DFT results

r2SCAN gives SrPb2TeSe2 [No. 44] a ΔE_mix vs. Immm SrPb2Te3 and Immm SrPb2Se3 of 16.17 meV per atom.